{"compound": "InAlPSb (11-20) surface", "space_group": "R3m, rhombohedral", "system": "6.3 Å thick layer", "method": "LDA", "ionization energy [eV]": 5.18}
{"compound": "AlGaTeSe", "system": "2D form", "method": "PBEsol", "remark": "doubtful", "ionization energy [eV]": 5.16}
{"compound": "2H-WTe2", "system": "2D form, 3 layers thick", "method": "LDA", "ionization energy [eV]": 4.73}
{"compound": "stishovite (SiO2)", "space_group": "P42/mnm", "system": "(001) surface, 6.7 Å film", "experiment": "SiO2 (amorphous): ionisation energy = 9.4 eV", "method": "PBE+D3(BJ)", "ionization energy [eV]": 6.90}
{"compound": "halite (NaCl)", "system": "(001) surface, 14.0 Å thick layer", "experiment": "NaCl (Fm-3m): ionisation energy = 9 eV", "method": "PBEsol", "ionization energy [eV]": 6.70}
{"compound": "BiSbTe3", "system": "2D form", "method": "PBEsol", "ionization energy [eV]": 5.15}
{"compound": "Cd2Zn3Se4Te", "space_group": "Imm2", "system": "(100) surface, 4.2 Å film", "method": "PBE", "ionization energy [eV]": 5.57}
{"compound": "In2GaAs3", "space_group": "P3m1", "system": "(11-20) surface, 8.6 Å film", "method": "PBE", "ionization energy [eV]": 4.93}